Computed values

Calculations on InSn(BF₄)F₂ [C2] with r2SCAN+rVV10 yield an electron effective mass at 4° from the c axis of 0.69 m_0, a conduction-band effective mass along b of 1.2 m_0 and an effective mass of electrons at an angle of 4° to the normal of the (100) plane of 2.4 m_0.
Calculations on Na2LiTiCl6 [P1] with r2SCAN+U shifted to the HSE06 gap yield an optical absorption edge at 1 μm⁻¹ (direct transitions only) of 2.88 eV, a computed absorption onset relative to the band gap of 0.11 eV, an optical absorption edge at 10 μm⁻¹ (direct transitions only) of 4.65 eV, an absorption coefficient at 589 nm from direct transitions of 0.00 per μm and an ideal solar cell efficiency η (thickness L = 0.5 μm, direct absorption) of 2.2 %.